Relaxed structures from a DFT study of an O vacancy near the interface of monoclinic ZrO2(001) on amorphous SiO2

They can include metastable forms and reference structures, such as a clean host or a free molecule. Learned potentials proposed many of the starting structures, and made any amorphous part.

A periodic cell (O355Si78Zr100), relaxed in HSE06:
533
Lattice="11.6852 11.6515 0 -11.4247 11.6515 0 0 0 26.6745" pbc="T T T"
O 0.542 4.113 0.095
O -3.528 8.904 0.13
O 8.01 8.885 0.125
O -8.06 11.417 0.116
O 3.49 11.411 0.102
O 0.687 15.772 0.095
O 3.026 20.361 0.129
O -0.937 1.838 0.153
O 1.149 6.8 0.214
O 2.898 8.662 0.166
O -0.809 13.496 0.15
O 1.316 18.462 0.237
O 6.371 15.836 0.354
O -5.191 15.853 0.352
O 0.608 9.389 0.532
O 2.945 13.947 0.545
O -8.604 13.956 0.535
O 0.731 21.038 0.539
O -1.805 5.358 0.564
O -1.68 17.006 0.56
Zr -5.783 11.484 0.678
Zr 5.763 11.49 0.688
O -3.896 11.918 0.657
O 7.651 11.918 0.667
O -6.084 7.089 0.827
O 5.412 7.005 0.987
Zr -1.457 9.08 1.008
Zr 3.68 18.482 1.02
Zr -1.338 20.731 1.01
Zr 3.486 6.782 1.141
Zr 0.82 2.259 1.278
Zr -3.714 4.521 1.281
Zr 0.947 13.905 1.276
Zr -3.584 16.168 1.279
Zr -2.217 12.444 1.438
Zr 9.336 12.449 1.442
Zr -6.62 14.862 1.423
Zr 4.92 14.871 1.428
Zr 0.146 5.631 1.615
Zr -9.114 10.187 1.586
Zr 2.449 10.185 1.591
Zr 0.277 17.291 1.623
Zr 6.859 8.044 1.704
Zr -4.679 8.052 1.698
O -10.203 11.98 1.817
O 1.356 11.976 1.821
O -3.029 14.36 1.847
O 8.527 14.365 1.85
O 3.811 16.581 1.806
O -5.633 9.814 1.915
O 5.911 9.806 1.908
O -0.794 7.421 2.053
O -0.686 19.073 2.051
O -1.347 10.789 2.437
O 10.206 10.791 2.438
O -5.912 13.108 2.399
O 5.649 13.132 2.397
O -3.745 6.222 2.493
O -3.62 17.868 2.488
O 0.92 3.826 2.59
O -8.239 8.453 2.613
O 3.327 8.476 2.647
O 1.052 15.473 2.586
O -2.843 8.731 2.749
O 8.695 8.735 2.747
O -0.623 1.764 2.785
O 1.853 6.335 2.765
O -7.655 11.053 2.824
O 3.913 11.066 2.818
O -0.492 13.411 2.786
O 1.877 17.979 2.835
O -5.051 15.683 2.865
O 6.505 15.7 2.872
O -7.813 14.568 3.234
O -1.119 5.177 3.267
O 1.263 9.827 3.299
O -3.216 12.219 3.318
O 8.344 12.229 3.325
O 3.697 14.53 3.265
O -1.002 16.822 3.267
O 1.395 21.482 3.305
O -5.61 7.655 3.531
O 5.995 7.691 3.581
Zr -11.192 11.666 3.702
Zr 0.364 11.662 3.702
Zr -4.203 13.967 3.737
Zr 7.348 13.974 3.74
Zr 2.793 16.312 3.745
Zr 2.683 4.647 3.752
Zr -1.961 7.039 3.753
Zr -6.663 9.44 3.786
Zr 4.902 9.447 3.799
Zr -1.845 18.69 3.752
Zr -7.405 12.731 4.041
Zr -2.803 10.397 4.125
Zr 8.752 10.4 4.125
Zr 4.144 12.728 4.058
Zr -0.599 3.393 4.2
Zr -5.174 5.751 4.206
Zr 1.812 8.019 4.177
Zr -0.469 15.046 4.196
Zr -5.055 17.402 4.189
Zr 1.926 19.666 4.165
O -9.457 12.47 4.435
O 4.37 5.457 4.506
O -4.824 10.113 4.5
O 6.732 10.15 4.495
O 2.096 12.445 4.457
O 4.507 17.082 4.522
O -2.612 3.068 4.554
O -0.207 7.612 4.606
O -2.481 14.713 4.551
O -0.093 19.267 4.608
O -0.927 10.66 5.078
O 10.629 10.656 5.078
O -5.522 12.995 5.066
O 6.034 13.001 5.071
O 1.443 15.331 5.145
O -3.15 17.642 5.147
O 1.294 3.663 5.156
O -3.274 5.996 5.153
O -7.884 8.336 5.197
O 3.68 8.335 5.213
O -0.292 1.475 5.384
O 2.093 6.141 5.446
O -2.491 8.451 5.415
O -7.112 10.817 5.386
O 4.443 10.816 5.395
O -0.16 13.135 5.387
O -4.747 15.461 5.428
O 6.812 15.465 5.436
O -2.374 20.104 5.413
O 2.238 17.778 5.45
O 1.384 9.071 5.946
O -7.8 13.746 5.918
O 3.755 13.734 5.94
O -0.977 4.446 5.996
O -3.199 11.413 5.956
O 8.36 11.411 5.963
O -0.842 16.086 5.996
O 1.509 20.708 5.952
O 6.006 6.64 6.098
O -5.544 6.661 6.091
Zr 1.617 1.76 6.329
Zr -5.206 11.052 6.338
Zr 6.354 11.059 6.344
Zr 1.746 13.404 6.337
Zr -2.999 4.093 6.399
Zr 3.966 6.417 6.427
Zr -0.597 8.688 6.392
Zr -2.872 15.745 6.392
Zr 4.101 18.063 6.424
Zr -0.474 20.339 6.391
Zr -1.44 12.079 6.743
Zr 10.118 12.077 6.745
Zr -6.064 14.431 6.745
Zr 0.781 5.11 6.823
Zr -3.786 7.412 6.827
Zr -8.416 9.742 6.78
Zr 3.145 9.745 6.791
Zr 5.491 14.433 6.752
Zr 0.913 16.762 6.824
Zr -3.666 19.06 6.82
O -4.761 9.204 7.147
O 6.785 9.201 7.141
O -9.381 11.546 7.077
O 2.178 11.548 7.09
O 4.408 4.577 7.179
O -2.365 13.917 7.183
O 9.193 13.918 7.187
O 4.548 16.233 7.191
O -0.13 6.919 7.285
O -0.003 18.566 7.282
O -0.595 10.376 7.676
O -5.179 12.724 7.69
O 6.378 12.726 7.695
O -0.464 22.027 7.677
O 1.658 3.398 7.758
O -2.922 5.718 7.812
O -7.526 8.037 7.805
O 4.029 8.036 7.813
O 1.786 15.049 7.756
O -2.793 17.368 7.805
O 0.123 1.298 8
O -6.709 10.602 7.974
O 4.846 10.604 7.981
O 0.251 12.946 8.002
O -4.331 15.306 8.036
O 7.227 15.306 8.042
O 2.485 5.964 8.079
O -2.105 8.257 8.085
O 2.615 17.615 8.081
O -1.977 19.909 8.083
O 2.018 9.382 8.542
O 2.153 21.037 8.541
O -2.54 11.741 8.553
O 9.016 11.742 8.557
O -7.121 14.108 8.571
O 4.436 14.11 8.579
O -0.319 4.75 8.663
O -4.84 7.097 8.727
O 6.718 7.098 8.728
O -0.189 16.401 8.663
Zr -10.447 11.213 8.926
Zr 1.106 11.212 8.931
Zr -3.442 13.548 8.949
Zr 3.351 4.248 9.019
Zr -5.832 8.885 8.989
Zr 5.725 8.885 8.993
Zr 8.116 13.549 8.954
Zr 3.481 15.901 9.023
Zr -1.234 6.574 9.127
Zr -1.107 18.225 9.123
Zr -6.687 12.264 9.318
Zr 4.868 12.266 9.323
Zr 0.161 2.93 9.419
Zr -2.102 9.93 9.389
Zr 9.454 9.929 9.388
Zr 0.288 14.581 9.419
Zr -4.394 5.26 9.476
Zr 2.513 7.627 9.492
Zr -4.264 16.91 9.471
Zr 2.642 19.28 9.487
O -8.692 11.908 9.707
O 2.863 11.905 9.714
O -4.093 9.607 9.779
O 7.462 9.609 9.779
O -1.834 2.448 9.936
O -1.707 14.098 9.933
O -6.278 16.588 9.91
O 5.278 16.585 9.915
O 0.539 7.168 9.967
O 0.668 18.822 9.962
O -0.225 10.23 10.235
O -0.094 21.884 10.233
O -4.796 12.512 10.29
O 6.76 12.514 10.294
O 2.026 3.213 10.352
O -2.538 5.425 10.447
O -7.113 7.811 10.43
O 4.444 7.812 10.433
O 2.153 14.864 10.351
O -2.408 17.071 10.438
O 0.481 0.997 10.608
O -6.358 10.307 10.561
O 5.199 10.308 10.566
O 0.61 12.647 10.611
O -4.021 14.97 10.575
O 7.538 14.971 10.58
O 2.866 5.64 10.674
O 2.996 17.29 10.675
O -1.77 7.965 10.794
O -1.642 19.614 10.795
O 2.123 8.924 11.144
O -7.074 13.288 11.106
O 4.481 13.29 11.109
O 2.252 20.572 11.144
O -2.519 11.048 11.182
O 9.036 11.047 11.183
O -0.219 3.914 11.3
O -0.093 15.563 11.298
Zr -2.268 3.661 11.645
O -4.804 6.191 11.583
Zr -9.084 12.868 11.582
Zr 2.469 12.867 11.584
Zr -2.141 15.313 11.64
O -4.671 17.842 11.586
Zr 4.751 5.973 11.674
Zr -4.432 10.544 11.659
Zr 7.123 10.546 11.661
Zr 4.879 17.623 11.675
Zr 0.113 8.322 11.763
Zr -5.251 13.876 11.827
Zr 6.305 13.878 11.831
Zr 0.242 19.971 11.761
Zr -7.684 9.544 11.932
Zr 3.872 9.548 11.936
Zr -0.724 11.633 11.887
Zr 10.832 11.633 11.883
Zr 1.569 4.633 12.075
Zr 1.697 16.282 12.072
O -3.956 8.839 12.432
O 7.597 8.842 12.436
O -8.511 11.232 12.374
O 3.045 11.235 12.381
Zr -3.08 7.102 12.462
O -6.389 15.527 12.538
O 5.167 15.53 12.543
Zr -2.952 18.757 12.47
O 1.473 6.938 12.607
O 1.601 18.584 12.603
O -0.475 9.918 12.737
O -0.346 21.569 12.733
O 2.57 2.917 12.908
O -4.182 12.344 12.927
O 7.376 12.345 12.929
O -1.736 13.302 12.883
O 9.821 13.303 12.883
O 2.699 14.568 12.904
O -7.547 7.786 13.045
O 4.012 7.791 13.047
O -6.061 10.614 13.13
O 5.494 10.616 13.135
O -3.754 14.746 13.086
O 7.802 14.747 13.089
O -1.997 16.635 13.144
O -2.122 4.979 13.151
O -10.745 12.268 13.223
O 0.808 12.272 13.226
O 3.309 5.459 13.308
O -0.989 7.119 13.25
O 3.435 17.105 13.31
O -0.859 18.771 13.252
Si 2.729 6.947 13.621
Si -7.392 14.772 13.591
Si 4.16 14.772 13.591
Si 2.855 18.594 13.619
O 0.476 4.835 13.683
O -6.634 13.259 13.653
O 4.925 13.262 13.651
Si -3.14 13.373 13.7
Si 8.418 13.373 13.701
O 0.602 16.482 13.679
Si -0.881 5.626 13.99
Si -0.754 17.275 13.985
O 1.585 9.878 14.311
Si -6.379 11.71 14.276
Si 5.176 11.715 14.278
O 1.711 21.52 14.306
O -3.406 7.008 14.446
Si -10.744 11.331 14.527
Si 0.811 11.337 14.533
O -3.271 18.665 14.457
O 2.301 7.46 15.099
O -0.691 11.06 15.126
O 10.863 11.058 15.12
O -7.632 11.157 15.09
O 3.922 11.172 15.097
O -7.456 15.242 15.09
O 4.081 15.225 15.094
O 2.422 19.103 15.097
O -3.233 13.347 15.324
O 8.328 13.347 15.325
O -5.29 11.9 15.44
O 6.268 11.905 15.439
O -1.043 5.409 15.59
Si 1.633 8.857 15.584
O -0.92 17.048 15.583
Si 1.755 20.5 15.58
O -2.48 9.142 15.682
O 9.065 9.153 15.693
O -9.932 11.989 15.785
O 1.62 11.999 15.792
Si -3.235 7.705 15.876
Si -3.095 19.357 15.89
O 0.102 8.722 16.064
Si -1.095 9.83 16.112
O 0.223 20.37 16.061
Si -0.968 21.485 16.112
Si -8.638 11.175 16.334
Si 2.917 11.19 16.342
Si -4.533 13.032 16.292
Si 7.023 13.038 16.29
O -4.685 7.912 16.537
O -5.435 14.373 16.531
O 6.125 14.384 16.522
O 6.885 7.887 16.569
Si -6.823 15.231 16.562
Si 4.734 15.237 16.557
O -9.041 9.634 16.693
O 2.519 9.646 16.698
O 4.764 5.135 16.944
O 4.887 16.801 16.911
Si -1.198 5.858 17.132
O -2.435 6.889 17.053
Si -1.049 17.503 17.125
O -2.27 18.554 17.058
O -7.951 14.567 17.499
O 3.624 14.583 17.52
O 0.16 6.584 17.627
O -1.212 10.405 17.6
O 10.354 10.417 17.597
O -8.014 11.922 17.607
O 3.54 11.937 17.616
O 0.328 18.204 17.605
O -6.91 7.725 17.734
O 4.637 7.725 17.715
O -4.198 12.394 17.737
O 7.35 12.4 17.738
Si -5.41 8.355 17.892
Si 6.133 8.357 17.899
Si 4.21 6.189 18.047
O -5.192 9.946 17.999
O 6.354 9.95 17.98
Si 4.359 17.834 18.047
O 2.625 6.086 18.243
O -1.428 4.688 18.273
O -1.291 16.336 18.265
O 2.78 17.722 18.286
Si -8.366 13.298 18.39
Si 3.203 13.314 18.407
O 1.49 1.644 18.739
Si -4.474 11.166 18.785
Si 7.074 11.163 18.775
O 1.634 13.323 18.756
Si 1.182 6.436 18.86
Si 1.323 18.077 18.864
Si -1.418 10.704 19.159
Si 10.131 10.702 19.156
O -4.855 7.733 19.296
O 6.649 7.761 19.33
O 4.952 5.745 19.408
O -3.022 10.802 19.429
O 8.525 10.79 19.415
O 5.142 17.36 19.374
O -0.633 12.065 19.52
O 10.905 12.063 19.535
O 1.262 7.803 19.698
O -7.443 13.37 19.695
O 4.13 13.376 19.71
O 1.383 19.455 19.684
Si -0.752 4.403 19.752
O 0.624 5.259 19.818
Si -0.631 16.055 19.751
O 0.743 16.914 19.828
Si 0.38 1.465 19.908
O -5.544 11.519 19.944
O 6.008 11.507 19.939
Si 0.516 13.125 19.914
O -0.385 2.868 20.048
O -0.734 9.524 20.041
O -0.612 21.17 20.034
O -0.263 14.522 20.06
Si -5.368 6.471 20.163
Si 6.137 6.496 20.194
O -4.132 5.48 20.405
O -4.046 17.154 20.41
O -9.736 10.2 20.515
O 1.827 10.202 20.52
Si 0.711 9.017 20.582
Si 0.834 20.665 20.574
Si -6.599 12.46 20.718
Si 4.969 12.454 20.727
O -1.72 4.835 20.979
O -1.622 16.493 20.957
O -10.243 12.635 21.254
O 1.314 12.636 21.261
O -5.638 13.446 21.546
Si -3.179 5.01 21.619
O -6.029 6.868 21.598
O 5.492 6.877 21.64
Si -9.342 11.321 21.632
Si 2.219 11.324 21.637
O -7.74 11.647 21.575
O 3.821 11.648 21.581
O 5.946 13.415 21.567
Si -3.075 16.679 21.607
O 0.565 8.577 22.14
O 5.402 15.904 22.103
O 0.685 20.224 22.131
O 7.908 15.246 22.206
O -3.679 15.269 22.198
O -6.2 15.916 22.151
Si -5.182 14.689 22.445
Si 6.399 14.676 22.444
Si 5.081 5.767 22.747
Si 5.228 17.405 22.692
O -3.061 17.854 22.749
O -3.189 6.183 22.762
O -9.802 10.69 23.076
O 1.766 10.693 23.083
O 3.737 17.527 23.241
O 3.617 5.935 23.359
Si 0.795 9.427 23.497
Si 0.908 21.077 23.488
O -5.474 5.901 23.967
O -5.332 14.099 23.955
O 6.211 14.133 23.968
O -5.323 17.545 23.992
O -0.517 21.574 24.043
Si -4.06 6.643 24.067
O -0.627 9.922 24.059
Si -3.92 18.306 24.062
O -4.304 8.217 24.321
O 7.239 8.226 24.314
O -1.188 12.357 24.442
O 10.364 12.355 24.445
O -0.213 2.998 24.522
O 1.746 4.676 24.471
O -0.076 14.655 24.522
O 1.877 16.341 24.459
O -3.142 10.469 24.569
O 8.4 10.476 24.573
Si 3.254 5.151 24.738
O 1.39 8.501 24.684
O -7.855 13.066 24.678
O 3.692 13.102 24.68
Si 3.385 16.843 24.674
O 1.492 20.15 24.678
O -0.725 5.53 24.852
Si -1.624 10.857 24.895
Si 9.921 10.856 24.893
O -0.585 17.187 24.856
Si -6.57 14.055 24.973
Si 4.972 14.095 24.985
O -7.223 15.518 24.998
O 4.321 15.563 25.035
Si 0.351 4.376 25.16
Si 0.492 16.033 25.161
Si -0.346 1.618 25.308
Si -0.215 13.275 25.305
O -3.295 6.064 25.378
Si -4.156 9.47 25.358
Si 7.388 9.474 25.358
O -3.153 17.733 25.37
O -10.266 12.729 25.75
O -5.488 10.268 25.774
O 6.058 10.272 25.782
O 1.287 12.729 25.751
O 3.598 17.873 25.845
Si -1.757 6.255 25.86
Si -1.62 17.909 25.863
O 3.461 6.045 26.021
O -1.327 7.771 26.095
Si -8.633 12.745 26.067
Si 2.92 12.748 26.066
O -1.183 19.424 26.099
Si 1.401 8.286 26.285
Si 1.526 19.946 26.279
O -6.139 13.482 26.441
O 5.403 13.499 26.447
O -1.49 10.844 26.514
O 10.056 10.839 26.512
